First-principles data

Within anisotropic Eliashberg theory in r²SCAN, BaSn3 (P6_3/mmc, no. 194) is found to have a superconducting temperature by anisotropic Eliashberg theory in r2SCAN of 2.8 K.

RbPtTl (P4/nmm, no. 129) was studied in anisotropic Eliashberg theory in r²SCAN, where its superconducting temperature by anisotropic Eliashberg theory in r2SCAN equals 0.0 K.

Within anisotropic Eliashberg theory in r²SCAN, Lu2NiPd (P4/mmm, no. 123) is found to have a superconducting temperature by anisotropic Eliashberg theory in r2SCAN of 0.0 K.

Within anisotropic Eliashberg theory in r²SCAN, LiCuH3 (Pm-3m) is found to have a superconducting temperature by anisotropic Eliashberg theory in r2SCAN of 19.6 K.

Nb2GeB2 (P6_3/mmc, no. 194) was studied in anisotropic Eliashberg theory in r²SCAN, where its superconducting temperature by anisotropic Eliashberg theory in r2SCAN equals 0.4 K.

BaTaO3 (Pm-3m, no. 221) was studied in anisotropic Eliashberg theory in r²SCAN, where its superconducting temperature by anisotropic Eliashberg theory in r2SCAN equals 0.0 K.

Na2PtH2 (I4/mmm, no. 139) was studied in anisotropic Eliashberg theory in r²SCAN, where its superconducting temperature by anisotropic Eliashberg theory in r2SCAN equals 0.0 K.

Ca2AgAl3 (R-3m, no. 166) was studied in anisotropic Eliashberg theory in r²SCAN, where its superconducting temperature by anisotropic Eliashberg theory in r2SCAN equals 0.3 K.